Crystal; Space group; Method; Distance to the next valence band [eV]
C₉H₁₀N₄O₂S; P-1, triclinic; r2SCAN+rVV10; 0.21
Ca₃Hf₂ZrN₆; C2/m, monoclinic; r²SCAN; 0.00
La₃AuO₆; P2/m, monoclinic; r²SCAN; 0.14
C₁₄H₂₀O₈; C2, monoclinic; r2SCAN+rVV10; 0.34
Ag₂TeO₅; Cc, monoclinic; r²SCAN; 0.00
Ca₃BiAs; Pmmn, orthorhombic; r2SCAN+rVV10; 0.15
SnPO₄; C2/m, monoclinic; r²SCAN; 0.78
PbBiO₂At; I4mm, tetragonal; r²SCAN; 0.50